Q: What does PBEsol give for Ge9Si in R3m (-1.2% biaxial strain in the (0001) plane)?
A: The lattice strain perpendicular to the (0001) planes is 0.455 %.

Q: What does PBEsol give for WPdSi in Cm, No. 8?
A: The N(E) within ~0.4 eV of E_F is 0.560 states/eV per atom.

In the lab, unstrained SiO2 (amorphous) shows a bulk modulus of 36.5 GPa (isothermal).
Task: estimate the PBE result for SiO2 in P42/mnm, No. 136 (constrained to the GeO2 lattice) (remark: doubtful).
Answer: bulk modulus B 66 GPa

Task: estimate the LDA result for Ce3In in Pm-3m, No. 221.
Answer: crystallographic density D_x 8.954 g/cm3, average distance from each atom to its closest neighbor 3.274 Å, a 4.630 Å and average of the 12 shortest interatomic distances from the In site 3.274 Å

Task: estimate the AM05 result for CaHfNi2C2 in P-4m2, No. 115 (ε_biax = -2% in the (001) plane).
Answer: N(E) within ~0.2 eV of E_F 0.422 states/eV per atom and mean in-plane normal stress in the tension-positive convention -8.589 GPa

Q: What does PBEsol give for Cs4TiSnCl12 in P4/mmm, No. 123 (at 0.5 gigapascals)?
A: The average volume per atom is 28.9 Å3/atom.

Q: What does PBEsol give for ordered WGe0.2Si1.8 in Imm2, No. 44 (uniaxial [010] strain of -2.4%)?
A: The a is 3.238 Å, the unit-cell parameter b is 15.71 Å, the cell parameter along the c axis is 7.889 Å, the crystallographic density D_x is 10.30 g/cm3, the average distance from each atom to its closest neighbor is 2.592 Å and the shortest center-to-vertex distance in the W coordination polyhedron is 2.577 Å.

Q: What does LDA give for ordered Zr0.5Ti0.5I4 in C2, No. 5?
A: The average volume per atom is 35.2 Å3/atom.